Calculated properties

At the SevenNet-l3i5 (machine-learned potential) level, hexagonal Hf2CSb (P6_3/mmc) (remark: doubtful: it relaxed to a cell whose proportions differ from the given one's by over 8%) shows a softest optical mode frequency at q = 0 (negative if unstable) of 34.52 cm-1.
At the r²SCAN level, tetragonal MgNaAgSnS4 (I-4) ([001] axis strained uniaxially by +0.8%) shows a softest optical mode frequency at q = 0 (negative if unstable) of 50.34 cm-1, a ⟨ε∞⟩ of 4.764 and a long-wavelength refractive index n∞ averaged over polarisation directions of 2.183.
According to HSE06, chalcopyrite AgInTe2 ((100)-plane biaxial strain: -1.6%) has a softest optical mode frequency at q = 0 (negative if unstable) of 30.62 cm-1.
According to HSE03, monoclinic Ta2PdAuAl2 (C2/m) has a softest optical mode frequency at q = 0 (negative if unstable) of 56.46 cm-1.
At the vdW-DF2 level, monoclinic Hf2SnSSe5 (Cm) (+3% uniaxial deformation along [010], cell otherwise fixed) shows a softest optical mode frequency at q = 0 (negative if unstable) of 33.65 cm-1.
At the HISS+SOC level, L12 TiAl3 shows a softest optical mode frequency at q = 0 (negative if unstable) of 280.4 cm-1.
According to GGA-PBEsol, trigonal CsLuS2O8 (P-3m1) (remark: doubtful: two programs disagree under PBEsol) has a softest optical mode frequency at q = 0 (negative if unstable) of -56.58 cm-1.
According to GGA-PBEsol, rhombohedral Al7As4Sb3 (R3m) has a softest optical mode frequency at q = 0 (negative if unstable) of 32.35 cm-1, a mean κ_lat (T = 300 K) of 24.23 W/(m K), an in-plane (⊥ c) lattice thermal conductivity at 300 K of 28.31 W/(m K), a lattice thermal conductivity κL along c at 300 K of 16.08 W/(m K) and an average lattice thermal conductivity of the isotopically pure crystal at 300 K of 24.46 W/(m K).
According to PET-OMat-S (machine-learned potential), cubic V6WGe (Pm-3) has a softest optical mode frequency at q = 0 (negative if unstable) of 113.9 cm-1.
At the r²SCAN level, BeZn2Te3 (P3m1) shows a softest optical mode frequency at q = 0 (negative if unstable) of 41.77 cm-1, a mean κ_lat (T = 300 K) of 18.19 W/(m K), an in-plane (⊥ c) lattice thermal conductivity at 300 K of 19.01 W/(m K), a lattice thermal conductivity κL along c at 300 K of 16.56 W/(m K) and an average lattice thermal conductivity of the isotopically pure crystal at 300 K of 19.09 W/(m K).
At the GGA-PBEsol level, orthorhombic Pt3MgO6 (Cmmm) shows a softest optical mode frequency at q = 0 (negative if unstable) of 130.3 cm-1, a mean κ_lat (T = 300 K) of 33.61 W/(m K) and an average lattice thermal conductivity of the isotopically pure crystal at 300 K of 34.11 W/(m K).
At the SevenNet-l3i5 (machine-learned potential) level, orthorhombic Cu2MgGeS2Te2 (Fmm2) shows a softest optical mode frequency at q = 0 (negative if unstable) of 43.31 cm-1.
At the GGA-PBEsol level, tetragonal CaCuO2 (P4/mmm) ((100)-plane biaxial strain: +1%) shows a softest optical mode frequency at q = 0 (negative if unstable) of 100.2 cm-1.
At the GGA-PBEsol level, tetragonal Si5GeSn4 (I-4m2) (under 4 GPa pressure) shows a softest optical mode frequency at q = 0 (negative if unstable) of 48.48 cm-1.
At the GGA-PBEsol level, tetragonal TiPd4 (I4/m) shows a softest optical mode frequency at q = 0 (negative if unstable) of 125.1 cm-1.
At the GGA-PBEsol level, orthorhombic Ba2Ag (Amm2) shows a softest optical mode frequency at q = 0 (negative if unstable) of 47.72 cm-1.
At the r²SCAN level, trigonal BaTa2O6 (P-31m) ((0001)-plane biaxial strain: +0.8%) shows a softest optical mode frequency at q = 0 (negative if unstable) of 22.34 cm-1, a mean κ_lat (T = 300 K) of 3.755 W/(m K), an in-plane (⊥ c) lattice thermal conductivity at 300 K of 4.625 W/(m K), a lattice thermal conductivity κL along c at 300 K of 2.015 W/(m K) and an average lattice thermal conductivity of the isotopically pure crystal at 300 K of 3.760 W/(m K).
According to PET-OMAD-S (machine-learned potential), tetragonal Sn3Ge2C (I-4m2) (+2% uniaxial deformation along [001], cell otherwise fixed) has a softest optical mode frequency at q = 0 (negative if unstable) of 43.48 cm-1.
According to BEEF-vdW, orthorhombic GeS ([010], [100] shear strain component = +1.5%) has a softest optical mode frequency at q = 0 (negative if unstable) of 40.48 cm-1.
At the HISS level, tetragonal RuAu (P4/nmm) shows a softest optical mode frequency at q = 0 (negative if unstable) of 64.39 cm-1.
At the MACE-MPA-0 (machine-learned potential) level, cubic Sr2RuAlO6 (Fm-3m) (+1.5% biaxial strain in (001), no Poisson relaxation) (remark: not the ground state) shows a softest optical mode frequency at q = 0 (negative if unstable) of -45.21 cm-1.
According to r²SCAN, rhombohedral MgLa2SnO6 (R-3) ([0001] axis strained uniaxially by +0.8%) has a softest optical mode frequency at q = 0 (negative if unstable) of -40.41 cm-1, a ⟨ε∞⟩ of 4.275, a long-wavelength refractive index n∞ averaged over polarisation directions of 2.067 and an optical birefringence (extraordinary minus ordinary) of -0.073.
According to PET-MAD-S 1.6 (machine-learned potential), rhombohedral ZnSiN2 (R3m) has a softest optical mode frequency at q = 0 (negative if unstable) of 181.8 cm-1.
According to r²SCAN+D3(BJ), CdI2-type HfS2 ([1-100], [11-20] shear strain component = +4.5%) has a softest optical mode frequency at q = 0 (negative if unstable) of 148.9 cm-1, a mean κ_lat (T = 300 K) of 13.22 W/(m K), an in-plane (⊥ c) lattice thermal conductivity at 300 K of 18.41 W/(m K) and an average lattice thermal conductivity of the isotopically pure crystal at 300 K of 13.32 W/(m K).